oxidative attack of HO₂⁻ on the Ge–H bond of the germanium model cluster GeH₂(GeH₃)-H in water (single-step oxidation in 1 M etchant, 3 extra water molecules treated explicitly) was studied in ωB97M-V/SMD//B3LYP-D4 (remark: this method missed its lab check; B3LYP-D4 and ωB97M-V disagree, so the saddle may be misplaced; probably too high, as this functional overestimates saddles with a long O-O bond; ωB97M-V's barriers for Ge and SiGe are far above those from measured etch rates), where its Gibbs energy barrier at 25 °C (largest rise from the reactants or any minimum reached first) equals 139.9 kJ/mol, its log10 of the Eyring rate per bond in s⁻¹ (25 °C, 1 mol/L of etchant) equals -11.7 and its log10 of the second-order Eyring rate constant per bond in L mol⁻¹ s⁻¹ (25 °C, dilute limit) equals -11.7.